Computed values

1. Mg3BeSeTeS2 (Cm, monoclinic), -0.8% [010] uniaxial strain: r2SCAN meta-GGA (remark: without LO-TO splitting) highest Γ-point phonon frequency 487 cm^-1
2. intermetallic MgIr3 (Imm2, orthorhombic), pressure: 6 GPa: r2SCAN meta-GGA (remark: without LO-TO splitting) highest Γ-point phonon frequency 355 cm^-1
3. Ba2SrO3 (barium strontium oxide) (Cmcm, orthorhombic), pressure: 1.5 GPa: DFT (PBEsol) (remark: without LO-TO splitting) highest Γ-point phonon frequency 452 cm^-1
4. SnHgCuAgS4 (I-4, tetragonal): DFT (PBEsol) (remark: without LO-TO splitting) highest Γ-point phonon frequency 329 cm^-1
5. CrIr3 (Pm-3m): MACE-MPA-0 (machine-learned potential) (remark: without LO-TO splitting) highest Γ-point phonon frequency 183 cm^-1
6. SrPb2SnO (strontium lead tin oxide) (P4/mmm, tetragonal): vdW-DF-cx (remark: without LO-TO splitting) highest Γ-point phonon frequency 342 cm^-1
7. MnP-type platinum monogermanide (Pnma, orthorhombic): SevenNet-0 (machine-learned potential) (remark: without LO-TO splitting) highest Γ-point phonon frequency 195 cm^-1
8. PtCaSiGe2 (I4mm, tetragonal), (110)-plane biaxial strain: +1.2%: HSE06 hybrid DFT (remark: without LO-TO splitting) highest Γ-point phonon frequency 361 cm^-1
9. WC2 (tungsten carbide) (R-3m, rhombohedral), in the WB2 lattice: r2SCAN meta-GGA (remark: without LO-TO splitting) highest Γ-point phonon frequency 782 cm^-1
10. Fe3Ni4Ge (iron nickel germanide) (P4/mmm, tetragonal), pressure: 8 GPa: SevenNet-l3i5 (machine-learned potential) (remark: without LO-TO splitting) highest Γ-point phonon frequency 253 cm^-1
11. hexagonal Pd2Ge (P-62m, hexagonal), strained +3.6% in shear between [0001] and [11-20]: DFT (PBEsol) (remark: without LO-TO splitting) highest Γ-point phonon frequency 253 cm^-1
12. ZnCd2S2Te (Imm2, orthorhombic): r2SCAN meta-GGA (remark: without LO-TO splitting) highest Γ-point phonon frequency 281 cm^-1
13. intermetallic PtPd2In (P4/mmm, tetragonal): DFT (PBEsol) (remark: without LO-TO splitting) highest Γ-point phonon frequency 200 cm^-1
14. Si4GeSn3 (Pmm2, orthorhombic): DFT (PBEsol) (remark: without LO-TO splitting) highest Γ-point phonon frequency 425 cm^-1
15. YNi4Si (yttrium nickel silicide) (Cmmm, orthorhombic): HSE06 hybrid DFT (remark: without LO-TO splitting) highest Γ-point phonon frequency 384 cm^-1
16. intermetallic PdNiAuIn (Pmmm, orthorhombic), ε_biax = -3% in the (001) plane, all other strains zero: DFT (PBEsol) (remark: without LO-TO splitting) highest Γ-point phonon frequency 239 cm^-1
17. Ru3Ge2 (ruthenium germanide) (P-3m1, trigonal): HSE06 hybrid DFT (remark: without LO-TO splitting) highest Γ-point phonon frequency 260 cm^-1
18. intermetallic Co2FeZn (P4/mmm, tetragonal): HSE06 hybrid DFT (remark: doubtful: it relaxed to a cell whose proportions differ from the given one's by over 8%; without LO-TO splitting) highest Γ-point phonon frequency 290 cm^-1
19. cubic inverse perovskite Ca3GeO, +1.5% [001] uniaxial strain: BEEF-vdW (remark: without LO-TO splitting) highest Γ-point phonon frequency 324 cm^-1
20. Sc2Ni2GeSi (P-6m2): DFT (PBEsol) (remark: without LO-TO splitting) highest Γ-point phonon frequency 366 cm^-1
21. orthorhombic CoSe2 (Pnnm): DFT (PBEsol) (remark: without LO-TO splitting) highest Γ-point phonon frequency 267 cm^-1
22. intermetallic NbW (Cmme, orthorhombic): DFT (PBEsol) (remark: without LO-TO splitting) highest Γ-point phonon frequency 228 cm^-1
23. intermetallic V5Ga (Cmmm, orthorhombic): DFT (PBEsol) (remark: without LO-TO splitting) highest Γ-point phonon frequency 319 cm^-1
24. intermetallic TaAu3 (P4/nmm, tetragonal): DFT (PBEsol) (remark: without LO-TO splitting) highest Γ-point phonon frequency 149 cm^-1